First-principles data

Compound & Symmetry & Theory & Result \\
\hline
InAlPAs & R3m & LDA & volume 23.4 Å³ per atom \\
cubic Nb$_{6}$InSn & #200 & GGA-PBE & lattice constant a 5.318 Å \\